Calculated properties

Task: estimate the r2SCAN result for the H-decorated N vacancy close to the interface of Si3N4 on Si(001) (2.1 angstroms inside the Si3N4 (amorphous) from interface 1) (remark: one site in one model; a metastable level in HSE06; the passivant doesn't stay bonded at the defect; the defect moves or rebonds away from this site; the same calculation in HSE06 missed its lab check).
Answer: transition level above valence band of Si (+2/+1) 0.61 eV

Task: estimate the HISS result for a regular Si-Si bond with added 2 F near the interface of Si4O5N2 on Si(001) (0.1 Å into the amorphous Si4O5N2 from interface 2) (remark: one site in one model; one charge is only metastable; the same calculation in HSE06 missed its lab check).
Answer: transition level above valence band of Si (+2/0) -0.40 eV

Q: What does r2SCAN give for a near-interface hydrogen interstitial in SiO2/Si(001) model 2 (interface 2, 7.0 Å deep in Si, 2 bonded Si neighbours when charged +1, 1 when charged -1) (remark: one site in one model; a metastable level in HSE06; its depth differs with its charge; the same calculation in HSE06 missed its lab check)?
A: The transition level above valence band of Si (0/-1) is 0.54 eV.

Task: estimate the HSE06 result for the H interstitial near the interfaces of a ZrO2/SiO2/Si(001) gate stack (0.4 Å into a-ZrO2 from interface 2 (first SiO2-ZrO2 interface), bonded to 1 O for q = +1, to 2 Zr for q = -1) (remark: one site in one model; includes a wider rearrangement of the stack; its depth differs with its charge; this method missed its lab check).
Answer: transition level above valence band of Si (+1/-1) 0.66 eV, transition level below conduction band of Si (+1/-1) 0.46 eV, transition level above valence band of amorphous SiO2 (+1/-1) 4.13 eV, transition level below conduction band of amorphous SiO2 (+1/-1) 3.34 eV, transition level above valence band of amorphous ZrO2 (+1/-1) 3.76 eV and transition level below conduction band of amorphous ZrO2 (+1/-1) 1.30 eV

Q: What does HSE06 give for a near-interface V_O–Cl complex for HfO2/SiO2 on Si(001) (0.1 Å deep in a-SiO2 from interface 1 (top (001) surface of Si)) (remark: one site in one model; one charge is only metastable; the passivant doesn't stay bonded at the defect; its depth differs with its charge; this method missed its lab check)?
A: The transition level above valence band of Si (+1/-1) is -0.58 eV.